* In-Ga-Zn oxide (amorphous, 3:2:1 metal atomic ratio), Ga atom (bonded to 5 O; 2.43 Å from the defect) at interstitial H (charge -1; as a hydroxyl; nearest metals Ga at 2.4 Å, In at 2.7 Å, Ga at 2.8 Å, Ga at 3.0 Å and Ga at 3.0 Å): DFT (r2SCAN) (remark: such values missed their lab check; a learned potential made the glass; metals trap two of the electrons, and in HSE06 such forms are almost never as stable as charge +1) ⁷¹Ga quadrupolar coupling constant C_Q -14.7 MHz, quadrupolar asymmetry parameter ηQ 0.80
* amorphous Ga2O3 (a-Ga2O3), Ga atom (bonded to 5 O; 3.52 Å from the defect) at interstitial H (charge -1; as H on metal; nearest metals Ga at 1.6 Å, Ga at 2.5 Å, Ga at 3.0 Å, Ga at 3.2 Å and Ga at 3.3 Å): HSE06 on r2SCAN geometries (remark: such values missed their lab check; a learned potential made the glass; usually not the lowest form at this charge; includes a lasting rearrangement of the glass; the sign means little, as η is near 1) ⁷¹Ga quadrupolar coupling constant C_Q 24.8 MHz
* amorphous Ga-Zn-O with Ga:Zn = 5:1, Ga atom (bonded to 4 O at 1.83 to 1.90 Å) (the highest in coupling of 3 such), undefected host, quenched structure no. 7: LAK on r2SCAN geometries (remark: such values missed their lab check; a learned potential made the glass) ⁷¹Ga quadrupolar coupling constant C_Q 20.1 MHz
* In-Ga-Zn oxide (amorphous, 1:2:1 metal atomic ratio), Ga atom (bonded to 4 O; 3.57 Å from the defect) at an O vacancy (charge +2; the missing O was bonded to 1 In and 2 Ga; nearest metals Ga at 2.1 Å, Ga at 2.3 Å, In at 3.2 Å, In at 3.4 Å and Ga at 3.5 Å): DFT (r2SCAN) (remark: such values missed their lab check; a learned potential made the glass; the structure isn't a minimum in HSE06; includes a lasting rearrangement of the glass) ⁷¹Ga quadrupolar coupling constant C_Q -9.5 MHz, quadrupolar asymmetry parameter ηQ 0.16
* amorphous In-Ga-O with In:Ga = 1:5, Ga atom (bonded to 4 O; 3.59 Å from the defect) at interstitial H (charge -1; as a hydroxyl; nearest metals Ga at 2.5 Å, Ga at 2.5 Å, Ga at 2.6 Å, Ga at 2.6 Å and Ga at 2.9 Å): DFT (r2SCAN) (remark: such values missed their lab check; a learned potential made the glass; metals trap two of the electrons, and in HSE06 such forms are almost never as stable as charge +1; includes a lasting rearrangement of the glass) ⁷¹Ga quadrupolar coupling constant C_Q -19.6 MHz, quadrupolar asymmetry parameter ηQ 0.60
* amorphous Ga-Zn-O with Ga:Zn = 1:1, Ga atom (bonded to 4 O; 2.52 Å from the defect) at interstitial H (charge -1; as H on metal; nearest metals Ga at 1.6 Å, Zn at 2.2 Å, Ga at 2.5 Å, Zn at 2.9 Å and Zn at 3.0 Å): DFT (r2SCAN) (remark: such values missed their lab check; a learned potential made the glass; usually not the lowest form at this charge) ⁷¹Ga quadrupolar coupling constant C_Q 22.4 MHz, quadrupolar asymmetry parameter ηQ 0.49
* In-Ga-Zn oxide (amorphous, 2:1:3 metal atomic ratio), Ga atom (bonded to 5 O; 2.65 Å from the defect) at an O vacancy holding one H (charge -1; as H on metal; the missing O was bonded to 3 In; nearest metals In at 2.1 Å, In at 2.6 Å, In at 2.6 Å, Ga at 2.6 Å and Ga at 3.1 Å): HSE06 on r2SCAN geometries (remark: such values missed their lab check; a learned potential made the glass; the structure isn't a minimum in HSE06; it may ionize in a larger cell; metals trap two of the electrons, and in HSE06 such forms are almost never as stable as charge +1) ⁷¹Ga quadrupolar coupling constant C_Q 19.0 MHz
* amorphous Ga-Zn-O with Ga:Zn = 2:1, Ga atom (bonded to 4 O; 3.60 Å from the defect) at an O vacancy (charge +2; the missing O was bonded to 2 Ga and 1 Zn; nearest metals Ga at 2.0 Å, Ga at 2.3 Å, Zn at 2.5 Å, Ga at 3.1 Å and Ga at 3.4 Å): DFT (r2SCAN) (remark: such values missed their lab check; a learned potential made the glass; includes a lasting rearrangement of the glass) ⁷¹Ga quadrupolar coupling constant C_Q 24.1 MHz, quadrupolar asymmetry parameter ηQ 0.75
* amorphous Ga-Zn oxide (Ga:Zn = 1:2), Ga atom (bonded to 5 O; to 4 O without the defect; 3.44 Å from the defect) at interstitial H (charge -1; as a hydroxyl; nearest metals Zn at 2.4 Å, Zn at 2.5 Å, Zn at 2.6 Å, Zn at 2.6 Å and Ga at 3.2 Å): HSE06 on r2SCAN geometries (remark: such values missed their lab check; a learned potential made the glass; metals trap two of the electrons, and in HSE06 such forms are almost never as stable as charge +1; includes a lasting rearrangement of the glass) ⁷¹Ga quadrupolar coupling constant C_Q 17.0 MHz
* amorphous In-Ga-Zn oxide (In:Ga:Zn = 2:3:1), Ga atom (bonded to 4 O; 3.95 Å from the defect) at an O vacancy holding one H (charge +1; as H on metal; the missing O was bonded to 2 Ga and 1 Zn; nearest metals Ga at 1.7 Å, Zn at 2.2 Å, Ga at 2.2 Å, Zn at 2.8 Å and Ga at 3.2 Å): LAK on r2SCAN geometries (remark: such values missed their lab check; a learned potential made the glass; includes a lasting rearrangement of the glass) ⁷¹Ga quadrupolar coupling constant C_Q 13.3 MHz
* amorphous In-Ga oxide (In:Ga = 1:2), Ga atom (bonded to 5 O; to 6 O without the defect; 3.60 Å from the defect) at interstitial H (charge -1; as H on metal; nearest metals In at 1.7 Å, In at 2.3 Å, Ga at 3.0 Å, In at 3.1 Å and Ga at 3.1 Å): HSE06 on r2SCAN geometries (remark: such values missed their lab check; a learned potential made the glass; usually not the lowest form at this charge) ⁷¹Ga quadrupolar coupling constant C_Q 15.4 MHz
* amorphous In-Ga oxide (In:Ga = 1:1), Ga atom (bonded to 4 O; 2.34 Å from the defect) at two interstitial H from a split H2 (charge 0; as one H on metal and a hydroxyl; the metals nearest to either H are In at 1.8 Å, Ga at 2.3 Å, In at 2.7 Å, In at 2.7 Å and In at 2.8 Å): HSE06 on r2SCAN geometries (remark: such values missed their lab check; a learned potential made the glass) ⁷¹Ga quadrupolar coupling constant C_Q 21.5 MHz